{"formula": "Sn₂SSe₂Te", "sg": "P3m1", "xc": "r2SCAN+rVV10", "lattice parameter along the a axis [Å]": 3.847, "unit-cell parameter c [Å]": 12.61, "ρ [g cm⁻³]": 5.702, "mean nearest-neighbor separation [Å]": 2.720}
{"formula": "Ga2NSb", "sg": "Pmc21", "case": "-2.4% uniaxial strain along [100]", "xc": "r2SCAN meta-GGA", "lattice parameter along the a axis [Å]": 3.605, "b-axis length [Å]": 6.686, "unit-cell parameter c [Å]": 6.157, "ρ [g cm⁻³]": 6.158, "mean nearest-neighbor separation [Å]": 2.157, "minimum first-shell distance around Sb [Å]": 2.605}
{"formula": "RuAgBi2O6", "sg": "R3", "xc": "GGA-PBEsol", "lattice parameter along the a axis [Å]": 5.765, "unit-cell parameter c [Å]": 14.39, "ρ [g cm⁻³]": 8.697, "mean nearest-neighbor separation [Å]": 2.062}
{"formula": "Ag₃BiTe₄", "sg": "C2/m", "xc": "r2SCAN meta-GGA", "lattice parameter along the a axis [Å]": 11.79, "b-axis length [Å]": 8.538, "unit-cell parameter c [Å]": 4.438, "ρ [g cm⁻³]": 7.758, "mean nearest-neighbor separation [Å]": 2.863, "β angle of the conventional unit cell [degrees]": 90.04}
{"formula": "hexagonal GST-147", "case": "+1.5% axial strain in the [112̄0] direction", "xc": "r2SCAN+rVV10", "lattice parameter along the a axis [Å]": 4.275, "unit-cell parameter c [Å]": 23.92, "ρ [g cm⁻³]": 6.316, "mean nearest-neighbor separation [Å]": 3.004, "minimum first-shell distance around Sb [Å]": 2.990, "distance from Sb to its farthest first-shell neighbor [Å]": 3.181, "measured": "unstrained GeSb4Te7 (hexagonal, P-3m1): a = 4.21, c = 23.65 Å; unstrained GeSb4Te7 (trigonal, P-3m1): density = 6.503 g/cm³ (calculated from lattice parameters)"}
{"formula": "Sc₃In₂Al", "sg": "P4/mmm", "xc": "r2SCAN meta-GGA", "lattice parameter along the a axis [Å]": 3.181, "unit-cell parameter c [Å]": 12.62, "ρ [g cm⁻³]": 5.091, "mean nearest-neighbor separation [Å]": 3.049}
{"formula": "Na4LiI5", "sg": "R-3m", "xc": "r2SCAN meta-GGA", "lattice parameter along the a axis [Å]": 4.501, "unit-cell parameter c [Å]": 55.44, "ρ [g cm⁻³]": 3.757, "mean nearest-neighbor separation [Å]": 3.175}
{"formula": "Te3SeO8", "sg": "C2", "case": "at 2 GPa", "xc": "HSE06 hybrid DFT", "lattice parameter along the a axis [Å]": 6.696, "b-axis length [Å]": 6.852, "unit-cell parameter c [Å]": 7.486, "ρ [g cm⁻³]": 5.703, "mean nearest-neighbor separation [Å]": 1.823, "minimum first-shell distance around Se [Å]": 1.676}